{"formula": "Ir2ZnAl", "sg": "Fm-3m", "case": "(110) surface, 6.3 Å film", "xc": "PBEsol", "remark": "doubtful", "N(E) within ~0.2 eV of EF [states/eV per atom]": 0.718}